crystal	symmetry	method	volume-specific absorption cross-section σ_abs/V of a small sphere in H₂O (400–700 nm) [μm²/μm³]	volume-specific absorption cross-section σ_abs/V of a small sphere in H₂O (700–1350 nm) [μm²/μm³]
Hf2TiPt	P4/mmm	r²SCAN	19	4.5